Simulation summary

| compound | space group | case | functional | remark | principal ²⁷Al hyperfine value (smallest in size) [MHz] | principal ²⁷Al hyperfine value (middle in size) [MHz] | principal ²⁷Al hyperfine value (largest in size) [MHz] |
|---|---|---|---|---|---|---|---|
| wurtzite AlN | P63mc | S on N's site next to Zr on Al's site, charge 0, spin 1, about C3v symmetry, nucleus: Al with 4 N at 1.87 to 1.96 Å, 2.76 Å from the atom with the most spin, mean of 3 alike | HSE06 | the isotropic part lacks core polarization | 0.49 | 0.85 | 2.58 |